With rev-vdW-DF2, we obtain for In4Te2Se3 [P-3m1, trigonal] an average volume per atom of 27.7 Å3/atom.